Crystal & System & Theory & Remark & Log10 of the net rate per site in s⁻¹, ignoring competing reactions (150 °C) & Log10 of the net rate per site in s⁻¹, ignoring competing reactions (250 °C) & Log10 of the net rate per site in s⁻¹, ignoring competing reactions (350 °C) & Log10 of the net rate per site in s⁻¹, ignoring competing reactions (450 °C) \\
\hline
methylated a-SiO2 slab modeling SiOCH, bearing 2.8 Si-CH3 groups and 1.4 OH groups per nm² & reaction O-H* + HfCpCl3 → O-HfCl3* + CpH (HfCpCl3 = trichloro(cyclopentadienyl)hafnium), 1.45 nm² slab cell, gas phase at 10 Pa & transition-state theory on ωB97M-V//r²SCAN+rVV10 & r2SCAN+rVV10 missed its lab check on sticking probabilities; one patch of a glass that a learned potential made; the slab may have a lower form; with estimated vibrations & -8.0 & -6.9 & -6.1 & -5.5 \\